Computed values

Ga_Si at the a-Ti0.50(Si,Ge)0.50/Si0.5Ge0.5 interface (sample 3, plane 2, site 1, coordinated by 4 Si) was studied in r2SCAN (VASP, relaxed), where its segregation energy relative to the bulk equals -0.381 eV, its change in n-type Schottky barrier height equals 0.162 eV and its added volume ΔV from the dopant equals -3.98 Å3.
Sb for Si in plane 4 (site 1, with 1 Ge and 3 Si as neighbours) at a contact of amorphous Ti0.50(Si,Ge)0.50 on Si0.5Ge0.5, sample 21 was studied in DFT-r2SCAN, where its added volume ΔV from the dopant equals 10.5 Å3, its residual energy after dopant removal equals 0.00048 eV and its magnitude of the residual volume change after removing the dopant equals 0.54 Å3.
a -1.2%-strained beryllium (0001) surface with adsorbed O atoms was studied in the mean of r2SCAN and BEEF-vdW (remark: the structure didn't stay intact), where its O adsorption energy at 1/4 ML coverage equals -3.85 eV, its energy of adsorption of additional oxygen from 1/4 up to 1/2 monolayer coverage equals -3.51 eV, its E_ads(O) from 1/2 to 1 ML equals -0.94 eV, its O–surface stretching frequency at 1/4 ML equals 505 cm-1 and its ΔE_swap of the top two layers with O adsorbed equals 0.00 eV per atom.
P for Si in plane 4 (site 1, with 2 Ge and 2 Si as neighbours) at a contact of amorphous Ti0.50(Si,Ge)0.50 on Si0.5Ge0.5, sample 1 was studied in r2SCAN (our DFT code, unrelaxed), where its segregation energy relative to the bulk equals -0.296 eV and its change in n-type Schottky barrier height equals -0.741 eV.
Within PET-MAD (a learned potential), O migration along Si³⁺–NH–Si⁴⁺ (NH substituting for O) in model A of the Si(001)/SiO2 interface under +2.5% strain (crossing 2, Si–O–Si angle 124°) is found to have a form. energy w.r.t. the atom in c-Si of 3.24 eV and an E_mig of 1.21 eV.
Within ωB97M-V (PySCF), the reaction in which SiHF inserts into the bond between H3Sn and SbH2 is found to have a binding energy Eb of the complex of 31.27 kJ/mol, an insertion activation energy ΔE‡ of 15.74 kJ/mol and an energy change of the reaction of -161.71 kJ/mol.
O_ads on (0001)-oriented Hf was studied in r2SCAN (our DFT code, free layers: 2, layers: 6, spin orbit: False, vacuum ang: 18) (remark: may be unconverged), where its change in work function at a coverage of 1/4 monolayer equals -0.40 eV.
a Σ27(115) grain boundary in Cu with S for its tight atom, in a 4-fold cell was studied in PET-MAD (a learned potential), where its average segregation energy per defect equals -0.348 eV, its EGB equals 0.695 J/m² and its excess volume Vex equals 0.373 Å.